crystal	symmetry	method	r2SCAN BTE coherent share of κ_lat at 300 K [%]	worst-direction phonon thermal conductivity k_ph at 300 K (Boltzmann transport, r2SCAN) [W/(m·K)]	average phonon linewidth-to-frequency ratio at 300 K from the Boltzmann transport equation with r2SCAN [%]	lattice thermal conductivity (κ_xx + κ_yy + κ_zz)/3 at 300 K (r2SCAN, BTE) [W/(m·K)]
ScInTe₃	Cmc2₁	Boltzmann equation in r²SCAN+rVV10	2.34	0.64	1.71	2.56